Simulation summary

Si0.5Ge0.5(100), with OH on each dimer's Si and H on its Ge, on alternate sides of the row, recoil ejection of H from the surface, 1.22 nm² slab at 0 K, outermost H with 1 bond to substrate O, launched at 5.239 eV along the outward normal, single run; r2SCAN molecular dynamics; local moment μ_H (within atomic spheres, t = 1.81 fs): 0.00 μB; local moment μ_H (within atomic spheres, t = 4.31 fs): 0.20 μB; local moment μ_H (within atomic spheres, t = 9.4 fs): 0.34 μB; local moment μ_H (within atomic spheres, t = 17.12 fs): 0.38 μB
Si(111), with one CH3 on each top Si atom, recoil ejection of H from the surface, 1.15 nm² slab at 0 K, outermost H with 1 bond to substrate C, launched at 5.272 eV along the outward normal, single run; r2SCAN molecular dynamics; local moment μ_H (within atomic spheres, t = 1.75 fs): 0.00 μB; local moment μ_H (within atomic spheres, t = 3.84 fs): 0.00 μB; local moment μ_H (within atomic spheres, t = 6.77 fs): 0.24 μB; local moment μ_H (within atomic spheres, t = 13.08 fs): 0.34 μB; local moment μ_H (within atomic spheres, t = 27.53 fs): 0.38 μB
β-Si3N4(0001) with 6.0 Cl and 6.0 NH per nm², recoil ejection of H from the surface, single recoil event of 5.4 eV, H knocked outward at 0° to the surface normal, starting 1.01 Å below the highest atom, 1 H-N bond to the substrate, 1.50 nm² supercell at 0 K; r2SCAN molecular dynamics; local moment μ_H (within atomic spheres, t = 1.81 fs): 0.00 μB; local moment μ_H (within atomic spheres, t = 4.44 fs): 0.00 μB; local moment μ_H (within atomic spheres, t = 10.61 fs): 0.33 μB; local moment μ_H (within atomic spheres, t = 20.3 fs): 0.37 μB; local moment μ_H (within atomic spheres, t = 28.58 fs): 0.38 μB; local moment μ_H (within atomic spheres, t = 36.31 fs): 0.38 μB
initially clean W(110) surface with H at a coverage of 28.3 × 10¹⁴ cm⁻², recoil ejection of H from the surface, 0.85 nm² slab at 0 K, outermost H with 1 bond to substrate W, launched at 2.563 eV along the outward normal, single run; r2SCAN molecular dynamics; local moment μ_H (within atomic spheres, t = 2.6 fs): 0.00 μB; local moment μ_H (within atomic spheres, t = 6.39 fs): 0.24 μB; local moment μ_H (within atomic spheres, t = 12.83 fs): 0.34 μB; local moment μ_H (within atomic spheres, t = 22.17 fs): 0.37 μB; local moment μ_H (within atomic spheres, t = 31.54 fs): 0.38 μB